1. AuCu3Zn4 in P4/mmm, In substituting for Zn, 1 in 16: r2SCAN+SOC density of states within about 0.4 eV of the Fermi energy 0.235 states/eV per atom
2. titanium(III) nitride, Pd$_\text{Ti}$, 6.25% Pd: GGA-PBEsol density of states within about 0.4 eV of the Fermi energy 0.470 states/eV per atom